Simulation summary

[PBEsol ΔSCF on r²SCAN+rVV10 geometries] bare RuAl(110), surface Ru atom (bonded to 6 Al and 4 Ru, and to C of the adsorbate; 0.1 Å above the adsorbate-free surface's top heavy atom; Ru-Al 2.53 to 2.67 Å, Ru-Ru 2.93 to 3.08 Å, Ru-adsorbate C 1.87 Å) beside reacted W(CO)6 (split into C4O4W (on Al and Ru) and 2 × CO (on Ru)), coverage 1.00 per nm² (remark: its lab check passed, but had no case like this; its calibration, in a metal, may not carry over; other products may be lower): E_B(Ru 3d5/2) (E_F = 0, calibrated to one experimental line) = 279.21 eV
[r²SCAN ΔSCF on r²SCAN+rVV10 geometries] adsorbate-free Ru(0001), surface Ru atom (bonded to 9 Ru, and to O of the adsorbate; level with the adsorbate-free surface's top heavy atom) beside intact adsorbed MeOH, coverage 0.99 per nm²: E_B(Ru 3d5/2) (E_F = 0, calibrated to one experimental line) = 279.84 eV, ΔE_B(Ru 3d5/2) relative to the substrate line = -0.16 eV, initial-state contribution to the substrate-referenced ruthenium 3d5/2 binding-energy shift = -0.11 eV, ΔBE_final(Ru 3d5/2) vs. substrate peak = -0.05 eV